Computed values

4H-SiC, erbium substitutional on carbon, 4H, C k site, +3 charge state, off-center Er, resembling a vacancy–interstitial pair by r2SCAN meta-GGA -> Er displacement from the ideal lattice site 1.03 angstrom